Compound & Symmetry & System & Method & Remark & Result \\
\hline
ordered Ta0.75Nb0.25C & C2/m, No. 12 & - & DFT (LDA) & - & density of states within about 0.2 eV of the Fermi energy 0.341 states/eV per atom \\
ordered Ta0.5Nb0.5As0.5Sb0.5 & Imm2, No. 44 & pressurized to 7.5 GPa & DFT-PBE & - & density of states within about 0.2 eV of the Fermi energy 0.212 states/eV per atom \\
Ba3Al2Si2 & Immm & +1.5% biaxial strain in the (100) plane & DFT-PBE & - & density of states within about 0.2 eV of the Fermi energy 0.442 states/eV per atom; energy difference ΔE with respect to the unstrained lattice 3.555 meV/atom; average in-plane stress (tensile positive) 1.145 GPa \\
TaVO4 & Cmmm & - & DFT-PBEsol & - & density of states within about 0.2 eV of the Fermi energy 0.547 states/eV per atom; spin polarisation in the vicinity of the Fermi level 88.81 %; highest spin moment of any atom 1.361 μB \\
Al4Mo & Immm, No. 71 & - & DFT-PBEsol & - & density of states within about 0.2 eV of the Fermi energy 0.505 states/eV per atom; spin polarisation in the vicinity of the Fermi level -6.67 %; highest spin moment of any atom 0.344 μB \\
MnFe3 & P-6m2 & - & DFT-r2SCAN & - & density of states within about 0.2 eV of the Fermi energy 1.157 states/eV per atom; Fermi-surface average of v_F 3.267 10⁵ m/s \\
HfSi3C2Ge2 & P3m1 & at 12 GPa & DFT-r2SCAN & - & density of states within about 0.2 eV of the Fermi energy 0.375 states/eV per atom \\
PdTe2 & P-3m1, No. 164 & applied [1-100]–[0001] shear of +1.12% & optB88-vdW & - & density of states within about 0.2 eV of the Fermi energy 0.535 states/eV per atom; energy difference ΔE with respect to the unstrained lattice -0.411 meV/atom; shear stress τ -0.116 GPa \\
AlTiBi2O6 & P4/mmm, No. 123 & pressurized to 6 GPa & DFT-r2SCAN & - & density of states within about 0.2 eV of the Fermi energy 0.283 states/eV per atom \\
MoV2TaO6 & R3, No. 146 & +0.5% axial strain in the [0001] direction & DFT-PBE & - & density of states within about 0.2 eV of the Fermi energy 0.440 states/eV per atom; spin polarisation in the vicinity of the Fermi level 75.10 %; highest spin moment of any atom 1.469 μB; energy difference ΔE with respect to the unstrained lattice 0.117 meV/atom; uniaxial tensile stress (negative in compression) 1.077 GPa \\
Al2Co4NbTi & Pmm2, No. 25 & -2% axial strain in the [001] direction & RPBE & - & density of states within about 0.2 eV of the Fermi energy 0.900 states/eV per atom \\
Hf2Si3C5 & R3m, No. 160 & - & rev-vdW-DF2 & - & density of states within about 0.2 eV of the Fermi energy 0.275 states/eV per atom \\
Zn2CaSi2 & P4/nmm, No. 129 & - & AM05 & - & density of states within about 0.2 eV of the Fermi energy 0.206 states/eV per atom \\
AlCoLa2O6 & P4/mmm, No. 123 & +1% biaxial strain parallel to (100) & DFT-PBE & doubtful & density of states within about 0.2 eV of the Fermi energy 0.216 states/eV per atom \\
AuPd & R-3m, No. 166 & +0.8% biaxial strain parallel to (0001) & DFT-PBEsol & - & density of states within about 0.2 eV of the Fermi energy 0.660 states/eV per atom; Fermi-surface average of v_F 5.020 10⁵ m/s; energy difference ΔE with respect to the unstrained lattice 1.649 meV/atom; average in-plane stress (tensile positive) 2.059 GPa \\
ZrV4N5 & I4/mmm & - & DFT-r2SCAN & - & density of states within about 0.2 eV of the Fermi energy 0.635 states/eV per atom \\
Ru2YP2 & I4/mmm, No. 139 & +2% axial strain in the [001] direction & LDA (VWN) & - & density of states within about 0.2 eV of the Fermi energy 0.378 states/eV per atom \\
Ba2FeVO6 & Pmm2 & - & DFT-PBEsol & - & density of states within about 0.2 eV of the Fermi energy 0.268 states/eV per atom; spin polarisation in the vicinity of the Fermi level -39.76 %; highest spin moment of any atom 2.911 μB \\
ordered ZrS0.5Se1.5 & P3m1, No. 156 & cell parameters taken from Mo2SSe3 & DFT-PBE & - & density of states within about 0.2 eV of the Fermi energy 0.646 states/eV per atom \\
ordered Mn2Ga0.5Al0.5B2 & C2/m, No. 12 & +1.5% biaxial strain parallel to (010) & DFT-PBEsol & - & density of states within about 0.2 eV of the Fermi energy 0.592 states/eV per atom; spin polarisation in the vicinity of the Fermi level 21.33 %; highest spin moment of any atom 0.502 μB \\
VNb3C2N2 & Cm, No. 8 & +1% axial strain in the [001] direction & DFT-PBEsol & - & density of states within about 0.2 eV of the Fermi energy 0.564 states/eV per atom; energy difference ΔE with respect to the unstrained lattice 1.141 meV/atom; uniaxial tensile stress (negative in compression) 3.668 GPa \\
ZnHg2Be & P2_1, No. 4 & -1% axial strain in the [001] direction & DFT-PBEsol & - & density of states within about 0.2 eV of the Fermi energy 0.281 states/eV per atom; energy difference ΔE with respect to the unstrained lattice 0.214 meV/atom; uniaxial tensile stress (negative in compression) -0.267 GPa \\
L12 Ga3Sc & - & - & DFT-PBEsol & - & density of states within about 0.2 eV of the Fermi energy 0.411 states/eV per atom; Fermi-surface average of v_F 6.874 10⁵ m/s; G_H 44.25 GPa; Hill-averaged Young's modulus 113.0 GPa; C11 148.6 GPa; C12 52.38 GPa \\
Au5Pt3 & P4mm, No. 99 & - & DFT-r2SCAN & - & density of states within about 0.2 eV of the Fermi energy 0.609 states/eV per atom \\